{"compound": "amorphous HfO2 with 6.7 OH/nm²", "system": "methoxo(methyl)bis(methylcyclopentadienyl)hafnium adsorbed on a full inhibitor layer of (dimethylamino)trimethylsilane (bound by SiMe3(NMe2) + H* → SiC3H9* + C2H7N; 2.5 per nm²), 1.19 nm² cell", "method": "transition-state theory on r2SCAN+rVV10", "remark": "not checked against measurements; one patch of a glass that a learned potential made; with estimated vibrations", "activation energy for molecular desorption from the Arrhenius equation at 250 °C [eV]": 0.71, "log10 of the pre-exponential for desorption of the adsorbed molecule without reaction, in s⁻¹, at 250 °C": 18.8, "base-10 logarithm of the rate constant for desorption of the intact molecule in s⁻¹ at 150 °C": 10.3, "base-10 logarithm of the rate constant for desorption of the intact molecule in s⁻¹ at 250 °C": 11.9, "base-10 logarithm of the rate constant for desorption of the intact molecule in s⁻¹ at 350 °C": 13.0}